Computed values

Crystal & Symmetry & Case & Method & Remark & Result \\
\hline
Mg3Zn5O8 & P3m1 & +2% biaxial strain in the (11-20) plane & DFT-PBEsol & - & directionally averaged hole effective mass (harmonic mean) 0.729 m_e; total energy per atom referenced to zero strain 5.269 meV/atom; average in-plane stress (tensile positive) 3.782 GPa \\
tantalum pentoxide (Ta$_2$O$_5$) & Pbam & - & DFT-PBE & doubtful & directionally averaged hole effective mass (harmonic mean) 4.872 m_e \\
wurtzite magnesium telluride & - & (10$\bar{1}$0) biaxial strain, ε = -1.5% & DFT-PBEsol & - & directionally averaged hole effective mass (harmonic mean) 0.442 m_e \\
half-Heusler lithium zinc phosphide & - & - & PBE+D3 & - & directionally averaged hole effective mass (harmonic mean) 0.230 m_e \\
SiZr2TiO8 & P-4m2 & - & DFT-r2SCAN & doubtful & directionally averaged hole effective mass (harmonic mean) 1.277 m_e \\
InGaAl2O6 & Cm & - & DFT-PBEsol & - & directionally averaged hole effective mass (harmonic mean) 3.236 m_e; Voigt–Reuss–Hill shear modulus 71.14 GPa; Hill-averaged Young's modulus 186.4 GPa; Poisson's ratio (Voigt–Reuss–Hill average) 0.310; v$_L$ (polycrystal) 7.126 km s⁻¹ \\
chromium trioxide (CrO$_3$) & Ama2 & (010) biaxial strain, ε = +1.6% & DFT (LDA) & doubtful & directionally averaged hole effective mass (harmonic mean) 2.511 m_e \\
Sc$_3$C$_2$I & P$\bar{3}$m1 & keeping the Y$_3$C$_2$I lattice & PW91 & - & directionally averaged hole effective mass (harmonic mean) 0.394 m_e \\
GaLuO$_3$ & Cm & - & PBE+D3 & doubtful: the cells may differ in a second way, such as a distortion that only some of them made, so their differences needn't come from the stated change & directionally averaged hole effective mass (harmonic mean) 3.098 m_e \\
HfTi$_3$O$_8$ & C2/m & ε_[001] = -1.5%, uniaxial & DFT-PBE & - & directionally averaged hole effective mass (harmonic mean) 3.018 m_e; total energy per atom referenced to zero strain 1.167 meV/atom; applied uniaxial stress (σ > 0 for tension) -2.155 GPa \\
Mg3Zn4O7 & R3m & R3m order with 29% unlike pairs & DFT-PBE & - & directionally averaged hole effective mass (harmonic mean) 0.835 m_e \\
barium aluminum niobate (Ba$_2$AlNbO$_6$) & P4/mmm & - & DFT-PBE & doubtful & directionally averaged hole effective mass (harmonic mean) 1.488 m_e \\
Ga$_2$AlAs$_3$ & P3m1 & - & DFT-PBE & - & directionally averaged hole effective mass (harmonic mean) 0.099 m_e \\
Suzuki-type Na$_6$MnCl$_8$ & - & +3% uniaxial deformation along [110], cell otherwise fixed & DFT-PBEsol & doubtful & directionally averaged hole effective mass (harmonic mean) 3.479 m_e \\
GaAlN$_2$ & P3m1 & (0001) biaxial strain, ε = -0.5% & DFT-r2SCAN & - & directionally averaged hole effective mass (harmonic mean) 0.648 m_e \\
silver thioarsenite (Ag$_3$AsS$_3$) & R3c & (0001) biaxial strain, ε = -1.2% & DFT-PBE & - & directionally averaged hole effective mass (harmonic mean) 0.649 m_e; total energy per atom referenced to zero strain 0.603 meV/atom; average in-plane stress (tensile positive) -0.349 GPa \\
magnesium tungstate (MgWO$_4$) & I4$_1$/amd & - & DFT (LDA) & - & directionally averaged hole effective mass (harmonic mean) 3.087 m_e \\
Be$_2$Zn$_2$S$_3$Se & P3m1 & - & DFT-PBEsol & - & directionally averaged hole effective mass (harmonic mean) 0.493 m_e; Voigt–Reuss–Hill shear modulus 43.01 GPa; Hill-averaged Young's modulus 109.9 GPa; single-crystal elastic constant C11 139.6 GPa; single-crystal elastic constant C12 56.07 GPa \\
SnGeSiS6 & Cc & at 2 GPa & DFT (LDA) & - & directionally averaged hole effective mass (harmonic mean) 0.799 m_e \\
InAl$_2$N$_3$ & Cc & (010) biaxial strain, ε = -1.5% & LAK & - & directionally averaged hole effective mass (harmonic mean) 0.927 m_e \\
BaSeS & Cc & - & DFT-r2SCAN & doubtful & directionally averaged hole effective mass (harmonic mean) 1.479 m_e \\
GaAl3N4 & C2/m & +2% biaxial strain in the (001) plane, other dimensions held & DFT-PBEsol & - & directionally averaged hole effective mass (harmonic mean) 0.478 m_e; total energy per atom referenced to zero strain 12.12 meV/atom; average in-plane stress (tensile positive) 9.386 GPa \\
LiLaW$_2$S$_8$ & I$\bar{4}$ & - & RPBE & - & directionally averaged hole effective mass (harmonic mean) 1.313 m_e \\
magnesium zirconate (MgZrO$_3$) & P4mm & - & mBJ & doubtful & directionally averaged hole effective mass (harmonic mean) 1.918 m_e \\